First-principles data

TaCoSb (space group F-43m), neutral Co-on-Ta antisite, 24-atom cell by PBE -> density of electronic states g(E) within roughly 0.4 eV on either side of the Fermi level 0.792 states/eV per atom, degree of spin polarisation around EF -20.17 %, cell spin magnetic moment 1.341 μ_B, largest on-site spin moment 1.196 μ_B
tetragonal VCuOTe (100) surface (space group P4/nmm, #129), film 3.6 angstroms in thickness by PBEsol -> largest on-site spin moment 1.864 μ_B
trigonal In2AlGa3N6 (space group P31m, #157) by PBEsol -> ΔEf -0.5 eV/atom
tetragonal Ta2Se (space group P4/nmm, #129), titanium incorporated on the tantalum sublattice (Ti_Ta) (8-fold site), 1 in every 16 substituted by MACE-MPA-0 (machine-learned potential) (remark: doubtful: it includes the strain energy of another functional's geometry) -> energy of substitution -0.9 eV
trigonal Al6Cu2Ru (space group P-3m1, #164) by PET-MAD-S 1.6 (machine-learned potential) -> softest optical mode frequency at q = 0 (negative if unstable) 90.93 cm^-1
willemite-II trisilicon tetranitride (space group I-43d, #220), gallium incorporated on the silicon sublattice (Ga_Si), 1 in every 12 substituted by PBEsol -> cell spin magnetic moment 0.994 μ_B, largest on-site spin moment 0.070 μ_B
orthorhombic ZnCd2Te3 (110) surface (space group Cmc21, #36), film 13.2 angstroms in thickness by PBEsol -> γ_surf 0.2 J m-2
TiNbO4 (space group Cmmm), (010) surface, 13.6 Å film by vdW-DF-C09 -> calculated energy gap 0.0 eV
BN (space group F-43m), neutral N interstitial, 32-atom cell by HSE06 -> calculated max. energy gap near EF 1.655 eV, calculated energy gap between occupied and unoccupied states 1.184 eV, cell spin magnetic moment 1 μ_B, largest on-site spin moment 0.342 μ_B; vs measured: undoped BN (zincblende, F-43m): band gap = 6.4 eV (300 K)
FeB4 (space group Pnnm), (010) surface, 7.9 Å film by r2SCAN -> magnetization M 0.1 μ_B/atom
orthorhombic Ta6CN5 (space group Amm2, #38) by PBE -> bulk elastic modulus 300 GPa
orthorhombic NiCoV2SiGe (space group I212121, #24) by BLYP -> largest on-site spin moment 0.501 μ_B